Simulation summary

C3BrN [P21/m] | r2SCAN+D3(BJ) (remark: without LO-TO splitting) | highest phonon wavenumber at q = 0 (without LO–TO splitting): 2308 1/cm
antifluorite Li2Te [Fm-3m], -1.5% biaxial strain in the (001) plane, other dimensions held | r2SCAN+D3(BJ) | theoretical direct band gap: 4.084 eV
Cs6Au2IBr3 [C2] | DFT-PBEsol (remark: without LO-TO splitting) | highest phonon wavenumber at q = 0 (without LO–TO splitting): 86 1/cm
Mo6AlSi [Pm-3] | DFT-PBEsol | E_form: -0.31 eV per atom